Simulation summary

| compound | space group | case | theory | remark | directional harmonic mean hole mass ⟨1/m<sub>h</sub>*⟩⁻¹ [mₑ] |
|---|---|---|---|---|---|
| Ga<sub>5</sub>PAs<sub>4</sub> | I-4, tetragonal | - | LDA | - | 0.108 |
| PbGeC<sub>2</sub> | P3m1, trigonal | - | PBEsol | doubtful: the gap is so narrow that the bands may be inverted | 0.117 |
| SnMgS<sub>2</sub> | P4/nmm, tetragonal | - | LDA | - | 1.089 |
| Bi<sub>2</sub>As<sub>4</sub>SeTe<sub>8</sub> | Cm, monoclinic | on the lattice of Bi2Sb4SeTe8 | LDA | doubtful: the gap is so narrow that the bands may be inverted | 0.459 |
| Ge<sub>5</sub>SiN<sub>8</sub> | I-4, tetragonal | - | LAK | doubtful | 1.536 |
| Pb<sub>2</sub>SnSeTe<sub>2</sub> | Imm2, orthorhombic | - | GLLB-SC | doubtful | 0.487 |
| CaPbAl4S8 | P422 | - | PBE | - | 1.348 |
| K3Bi | Fm-3m | at 2 GPa | PBEsol | doubtful | 0.302 |
| NbPb<sub>2</sub>ScO<sub>6</sub> | P4/mmm, tetragonal | - | r2SCAN | doubtful | 0.499 |
| Ag2AlInTe4 | I-4 | - | rSCAN | - | 0.249 |
| Sr2AlBiO6 | Fm-3m | at 9 GPa | r2SCAN | doubtful | 0.942 |
| SbP<sub>4</sub>TaO<sub>10</sub> | Pc, monoclinic | -0.5% biaxial strain in the (010) plane | PBE | doubtful | 1.674 |